Mn<sub>2</sub>FeGaC (space group P4/mmm, tetragonal), neutral missing Fe atom, supercell of 30 atoms by GGA-PBEsol → density of states within about 0.4 eV of the Fermi level 0.827 states/eV per atom, spin polarisation near the Fermi level -30.49 %, net spin moment of the cell 21.15 μB, largest spin moment on one atom 1.459 μB
Lu<sub>3</sub>Ru<sub>2</sub>Ge<sub>3</sub> (space group Cmcm, orthorhombic) by HSE12s → density of states within about 0.4 eV of the Fermi level 0.311 states/eV per atom
TiRuO<sub>4</sub> (space group P2<sub>1</sub>/c, monoclinic) by GGA-PBEsol → density of states within about 0.4 eV of the Fermi level 0.538 states/eV per atom
Sc4SbS3 (space group P63/mmc), neutral Sc-on-Sb antisite, 48-atom cell by WC → density of states within about 0.4 eV of the Fermi level 0.551 states/eV per atom